Simulation summary

Formula & Space group & System & Method & Remark & Result \\
\hline
layered hexagonal (held flat) Al0.67Sc0.33N with Y on 8.33% of the cation sites & - & clamped to the wurtzite phase's (0001) plane at +1% biaxial strain, one quasi-random Al28Sc16Y4N48 cell & r²SCAN+rVV10 & - & mean atomic charge of Al from Bader analysis 2.51 e; mean atomic charge of Sc from Bader analysis 1.86 e; mean atomic charge of Y from Bader analysis 1.93 e; mean atomic charge of N from Bader analysis -2.24 e \\
surface reaction CH$_4$* → CH$_3$* + H* on the Al-terminated γ-TiAl(110) surface & - & - & harmonic transition-state theory on r²SCAN+rVV10//rev-vdW-DF2 & the same calculation in rev-vdW-DF2 missed its lab check on barriers; a lower minimum than the products' lies just after the saddle; the slab's lower magnetic state isn't used & log10(k$_{rev}$/s⁻¹) at 300 °C, per site at unit coverages 0.4 \\
WSCl$_3$⁻(g) → WSCl$_2$⁻(g) + Cl(g) & - & - & ωB97M-V//ωB97X-D3(BJ) & not checked against measurements; a ground state's spin is unsure & reaction energy for dissociation at 0 K 4.29 eV \\
clean Si-Co-Si trilayer-terminated CoSi$_2$(111) & - & O atom (bonded to C; one of 4 alike) of intact adsorbed W(CO)6, coverage = 0.91/nm2 & PBEsol ΔSCF on r²SCAN+rVV10 geometries & its lab check passed, but had no case like this; partly dissociated, with a bond stretched by over 18%; at best metastable, as a reacted form is lower & O 1s BE (vs. E$_F$, one-point calibration to experiment) 532.22 eV \\
perovskite SrZrO3 & - & (111) film at -2% biaxial strain, space group P21/c, pseudocubic axes a ≤ b ≤ c & r²SCAN+rVV10 & this method missed its lab check; r2SCAN+rVV10 missed a lab check of how strain shifts anatase's soft mode & polar soft-mode frequency ω$_{SM}$ along a 124 1/cm; soft-mode frequency along the b axis 203 1/cm; soft TO mode frequency for E ∥ c 203 1/cm; soft-mode fraction of the ionic dielectric tensor component ε$_{ion}$,aa 0.14; proportion of the ionic dielectric response along b arising from the soft phonon 0.18; fraction of the c-axis ionic permittivity due to the soft mode 0.18 \\
α-cristobalite SiO$_2$(101) slab with single (Q3) silanols at a coverage of 4.9 nm⁻² & - & N atom (in C6H19HfN4; bonded to 2 C and Hf; one of 2 alike) of the adsorbed product of the step O-Hf(NEtMe)3* + N2H4 → O-Hf(NEtMe)2(NHNH2)* + HNEtMe (earlier: Hf(NEtMe)4 binds at O-H and loses NEtMe as HNEtMe), coverage = 0.61/nm2 & HSE06 ΔSCF on r²SCAN+rVV10 geometries & not checked against measurements; the product may have lower forms & N 1s BE shift with respect to N attached to 2 C and one Hf in gas-phase tetrakis(ethylmethylamino)hafnium 0.23 eV \\
gas-phase reaction Sc(NEtMe)3 + NH3 → Sc(NH2)(NEtMe)2 + HNEtMe & - & - & transition-state theory on CCSD(T)//PBE0-D3(BJ) & not checked against measurements; the saddle lies below the separated products; the reactants first form a complex; the barrier from the reactants' complex may be much higher & log10(k$_{obs}$/s⁻¹) under pseudo-first-order conditions, 100 Pa co-reactant, 400 °C 6.8 \\
Si (silicon) & - & substitutional Mg (Mg$_{\mathrm{Si}}$), total magnetic moment 1 μB for q = -1 and 0 μB for q = -2 & HSE06 hybrid DFT & from an extrapolated curve; such barriers missed their lab check, and real ones can be far lower & ΔE$_b$ for hole capture, q = -2 (classical, from potential energy curves along the configuration coordinate) 0.99 eV \\
oxygen at the coincidence-lattice interface between the (111) face of Cu and the (0001) face of Ti & - & areal solute density 1/0.66 nm⁻², commensurate 4:3 surface cells, θ = 30°, ε(Ti) = -0.6%, -0.6% & r2SCAN meta-GGA & this method missed its lab check; an idealized interface, with no sites tried inside the Ti; the conductor would break within itself first & Rice-Wang ΔW$_{sep}$ per solute, solute retained on the cleaved Ti surface (< 0 embrittling) -1.44 eV; solute-induced change in work of separation, with the solute on the Ti side after fracture -0.35 J m⁻² \\
C14 WBe2 & P63/mmc & r2SCAN structure & r²SCAN with spin–orbit coupling + Boltzmann transport with a constant mean free path & the same calculation in r2SCAN missed its lab check; the mean Hall coefficient's sign depends on the scattering that is assumed & ordinary Hall coefficient R$_0$ at 295 K in a weak field parallel to a (negative for electron-like carriers) 4.43 ×10⁻¹⁰ m³/C; ordinary Hall coefficient R$_0$ in the low-field limit (T = 295 K, H ∥ c, negative for electrons) 2.62 ×10⁻¹⁰ m³/C; 295 K ordinary Hall coeff. (low field, avg. over directions, − for electrons, + for holes) 3.83 ×10⁻¹⁰ m³/C \\
amorphous Al2O3 & - & reaction Al-O + H2S → Al-SH + H-O of one molecule with one Al-O bond, at one 1.77 Å bond picked as typical, with the attacked Al bonded to 5 O, and the leaving O to 3 Al at angles of 127° and 130° to the bond, in the product & r²SCAN+rVV10 & a learned potential made the glass; other bonds change too; the molecule falls apart with no barrier; the attacked bond doesn't fully break & interatomic distance from the attacked Al center to the leaving-group O 2.00 Å; internuclear distance r between the attacked aluminum and the sulfur of the attacking molecule 2.39 Å; S–H distance (S from the molecule, H the transferred atom) 3.43 Å; distance between the leaving O and the transferred H 0.98 Å \\
amorphous Ga2O3 & - & Ga atom (bonded to 5 O; 2.85 Å from the defect) at interstitial H (charge -1; as H on metal; nearest metals Ga at 1.6 Å, Ga at 2.8 Å, Ga at 2.9 Å, Ga at 3.0 Å and Ga at 3.2 Å) & LAK on r²SCAN geometries & such values missed their lab check; a learned potential made the glass; usually not the lowest form at this charge & gallium-71 quadrupolar coupling C_Q -13.4 MHz \\
NH* + O* → OH* + N* on the Si-terminated PtSi(011) surface (b < a < c) & - & - & r²SCAN+rVV10//rev-vdW-DF2 & not checked against measurements; the surface itself rearranges & reaction energy with each species adsorbed separately 0.21 eV \\
amorphous Si$_3$N$_4$ with 4.3 NH$_2$ and 4.3 NH per 100 Å² of surface & - & inhibitor layer of (3-aminopropyl)triethoxysilane (bound by APTES → SiC9H22NO3* + H*, opening a bond of the surface), lateral cell area: 1.16 nm² & rev-vdW-DF2//r²SCAN+rVV10 & r2SCAN+rVV10 missed its lab check on layers' densities and losses; one patch of a glass that a learned potential made; sensitive to the site; the slab has a lower form; this layer may not form & saturation packing density, limited by available sites or by a loss of over 0.5 eV in energy gain relative to the first molecule 1.7 molecules per nm² \\
amorphous InGaZnO4 of low density (4.75 g/cm³) & - & O atom (bonded to 2 In and 1 Ga; 3.07 Å from the defect) at an O vacancy (charge +2; the missing O was bonded to 3 In and 1 Ga; nearest metals In at 2.4 Å, In at 2.6 Å, Ga at 2.7 Å, In at 3.0 Å and Zn at 3.6 Å) & r2SCAN meta-GGA & not checked against measurements; a learned potential made the glass; the structure isn't a minimum in HSE06; includes a lasting rearrangement of the glass; without the cell's charged background, about 0.2 eV higher per unit of positive charge; with the core hole its sign may differ & initial-state ΔBE(O 1s) vs. the O mean in the defect-free film 0.17 eV; O 1s binding energy shift in the initial-state approximation, relative to the same atom without the defect 0.01 eV \\
an isolated pair of neutral Ir and Bi atoms & - & lowest electronic state found, relative to the separate atoms & scalar-relativistic LDA & not checked against measurements & interatomic potential at 0.45 Å 8262.9 eV; interatomic potential at 0.5 Å 5746.9 eV; interatomic potential at 0.6 Å 3017.0 eV; interatomic potential at 0.7 Å 1701.3 eV; interatomic potential at 0.8 Å 1000.1 eV; interatomic potential at 0.9 Å 608.4 eV \\
gas-phase reaction LaCp3(SMe2) → LaCp3 + Me2S & - & - & PBE0-D3(BJ) & - & d(La-S) to the leaving ligand in the reactant 3.067 Å; total Wiberg-Mayer bond order to the leaving ligand 0.36; relaxed force constant (1/compliance constant) of the scissile bond 41 N/m; atoms-in-molecules (AIM) charge on the leaving ligand in the reactant 0.05 e; electronic bond dissociation energy without fragment relaxation 80 kJ/mol \\
(2×2)-O/Ru(0001) (0.25 ML, hcp hollow) & - & C atom (bonded to H and 2 N) of intact adsorbed imidazole, coverage = 0.99/nm2 & r²SCAN+rVV10 & - & C-H bond distance 1.08 Å; min. C-N bond distance 1.33 Å; maximum C–N bond length 1.34 Å; height relative to the topmost heavy atom of the surface before adsorption 1.7 Å \\
free-standing TiO$_2$ in the rutile structure (P42/mnm, (100) slab, thickness = 6 cation layers) & - & 2×2 cell, with 1 × (O replaced by 2 F) on each face per 54 Å² cell & r²SCAN+rVV10 & not checked against measurements & (d_1,2 − d$_{bulk}$)/d$_{bulk}$ for cation planes numbered from the face with higher E$_{vac}$ 3.8 %; (d_2,3 − d$_{bulk}$)/d$_{bulk}$ for cation planes numbered from the face with higher E$_{vac}$ 1.7 %; (d_3,4 − d$_{bulk}$)/d$_{bulk}$ for cation planes numbered from the face with higher E$_{vac}$ -0.5 %; (d_4,5 − d$_{bulk}$)/d$_{bulk}$ for cation planes numbered from the face with higher E$_{vac}$ 1.7 %; (d_5,6 − d$_{bulk}$)/d$_{bulk}$ for cation planes numbered from the face with higher E$_{vac}$ 4.0 % \\
gas-phase reaction Y(MeCp)3 → Y(MeCp)2 + MeCp & - & - & a collision-limit estimate on CCSD(T)//PBE0-D3(BJ) & not checked against measurements; the program warned about an electronic state & upper-bound log10 k(p→∞) at 200 °C, with k in s⁻¹ -22.9; upper-bound log10 k(p→∞) at 300 °C, with k in s⁻¹ -15.2; upper-bound log10 k(p→∞) at 400 °C, with k in s⁻¹ -9.8 \\
bare (001) surface of C54-TiSi$_2$ & - & C atom (bonded to H and 2 C) of intact adsorbed acetylacetone (enol), coverage = 0.64/nm2 & PBEsol ΔSCF on r²SCAN+rVV10 geometries & its lab check passed, but had no case like this; the thin slab distorts; the surface is metastable, as it has a lower form & C 1s BE (vs. E$_F$, one-point calibration to experiment) 284.29 eV \\
gaseous SnMeF & - & name: fluoro(methyl)tin & binary-encounter-Bethe (BEB) theory on Hartree-Fock orbitals with an ωB97M-V threshold & not checked against measurements & electron-impact total ionization cross section (TICS) at 10 eV 0.242 Å²; electron-impact total ionization cross section (TICS) at 12 eV 0.698 Å²; electron-impact total ionization cross section (TICS) at 15 eV 1.37 Å²; electron-impact total ionization cross section (TICS) at 20 eV 3.08 Å²; electron-impact total ionization cross section (TICS) at 30 eV 5.44 Å²; electron-impact total ionization cross section (TICS) at 50 eV 7.28 Å² \\
ionizing collision of an electron with a free GeFCl$_2$ molecule producing GeCl$_2$ + F⁺ + 2e & - & - & ωB97M-V//ωB97X-D3(BJ) & not checked against measurements & thermochemical threshold E$_{th}$(0 K) 20.54 eV \\
the gas-phase dissociative ionization e⁻ + In(NCO) → In + NCO⁺ + 2 e⁻ & - & - & ωB97M-V//ωB97X-D3(BJ) & not checked against measurements & thermochemical threshold E$_{th}$(0 K) 15.80 eV \\
surface reaction Ti(C$_2$H$_5$)Cl$_3$* + H* → TiCl$_3$* + C$_2$H$_6$* on the Al-terminated Al$_3$Ti(110) surface & - & - & RPBE//rev-vdW-DF2 & - & activation energy relative to the separately adsorbed reactants 0.59 eV \\
trifluoroacetylacetone (enol) adsorbed on bare cubic TaN(100), distorted & - & molecularly adsorbed at 0.65 per nm² & r²SCAN+rVV10 & the thin slab distorts; the surface is metastable, as it has a lower form & surface deformation energy 0.79 eV; deformation energy of the adsorbate 2.86 eV; interaction energy of the deformed adsorbate and surface -7.66 eV; E$_{ads}$,nl (nonlocal dispersion part of the adsorption energy) -0.75 eV \\
clean Mo(110) surface & - & reaction MoO2Cl2 → MoO2Cl* + Cl* at a full inhibitor layer of 3-hexyne (bound by hexyne → C6H9* + ½ H2; 3.3 per nm²), less one molecule per cell,, surface cell area 1.54 nm², p = 10 Pa & transition-state theory on optB88-vdW//r²SCAN+rVV10 & not checked against measurements; an unconfirmed saddle; with estimated vibrations & Arrhenius activation energy of the reaction from the adsorbed state at 400 °C 0.55 eV; decadic logarithm of the rate coefficient in s⁻¹ for reaction out of the adsorbed state at 400 °C 9.1; log10 of the one-way (forward) rate per site in s⁻¹ at 400 °C, with no reverse reaction 4.2 \\
unsupported (111) nanosheet comprising 5 cationic layers of m-HfO$_2$ (P21/c) & - & 49 Å² surface cell, each side modified by 1 × (−3 O, +2 N) & r²SCAN+rVV10 & not checked against measurements & vertical distance from cation layer 1 to cation layer 2, counted from the surface and averaged over the upper and lower faces 2.737 Å; vertical distance from cation layer 2 to cation layer 3, counted from the surface and averaged over the upper and lower faces 2.813 Å \\
ordered Hf$_{0.5}$Zr$_{0.5}$O$_2$ & #7 & H–Ti complex (H$_{\mathrm{i}}$–Ti$_{\mathrm{Hf}}$), chemically ordered alloy, most stable configuration at every charge state & DD-r²SCAN & the supercell may bias an open shell's anisotropy; not checked against measurements & ∂E^f/∂ε$_{biax}$, (001) plane, tensile ε > 0, q = -2, E$_F$ = VBM -2 meV/%; strain sensitivity of the charged-state formation energy at the VBM, q = -2, uniaxial tensile stress along [100], signed per unit tensile strain 72 meV/% \\
InAs (indium arsenide) & - & Ar interstitial defect (Ar$_{\mathrm{i}}$), using elemental reference phases for the atomic chemical potentials & HSE06 hybrid DFT & a lower state may be missing; not checked against measurements & E$_{form}$ (E$_F$ at midgap) 3.47 eV; q minimizing the formation energy E$_f$(q) at E$_F$ = E$_g$/2 above the VBM 0.00 e; charge-state 0 formation energy (E$_F$ at the VB maximum) 3.47 eV \\
4H-silicon carbide & #186 & N–H complex (N$_{\mathrm{i}}$–H$_{\mathrm{i}}$), 4H polytype, charge state 0, point group Cs & HSE06 at r²SCAN's lattice & - & d(H–C) at the defect 1.097 Å; d(N–C) at the defect 1.404 Å \\
pristine p(2×2)-reconstructed Ge(100) with buckled dimers & - & surface Ge atom (bonded to 3 Ge, and to Cl of the adsorbate; 0.5 Å below the adsorbate-free surface's top heavy atom) beside the adsorbed product of the step MoO2Cl2 → MoO2Cl* + Cl*, coverage = 0.78/nm2 & HSE06 ΔSCF on r²SCAN+rVV10 geometries & its lab check passed, but had no case like this; a 3p hole stands in for the 3d one; the product may have lower forms & Ge 3d5/2 XPS binding energy referred to the vacuum level of the surface before adsorption and calibrated to a single measured peak 34.35 eV; XPS chemical shift of Ge 3d5/2 from the substrate component 0.53 eV \\